First-principles data

Formula  Space group  Case  Theory  Density of states within about 0.4 eV of the Fermi level [states/eV per atom]
rock-salt NZr  Fm3̄m, #225  Ru on the Zr site, 3.7% Ru substitution  DFT (PBEsol)  0.342
yttrium tantalum nitride (YTa₂N₄)  Cmcm, #63  neutral vacant Y site, 42-site supercell  r2SCAN meta-GGA  0.082
Ca₂PdAu intermetallic  P4/mmm, #123  neutral vacant Au site, 32-site supercell  TM  0.473
TiCo₂Al₅ intermetallic  I4/mmm, #139  -  rMS-RPBEl  0.431